First-principles data

Calculations on CH3CH(CH3)N adsorbed on the Al/Cu-terminated (101) surface of θ-CuAl2 with rev-vdW-DF2 yield a shortest bond from adsorbate N to surface Al of 1.88 Å, a shortest bond from adsorbate N to surface Cu of 2.07 Å, a C-C bond length within the adsorbate of 1.53 Å and a C-N bond length within the adsorbate of 1.48 Å.
With rev-vdW-DF2, we obtain for CH3CH(CH3)N adspecies on the Al termination of Ni2Al3(10-11) a shortest bond from adsorbate N to surface Al of 1.96 Å, a C-C bond length within the adsorbate of 1.53 Å and a C-N bond length within the adsorbate of 1.49 Å.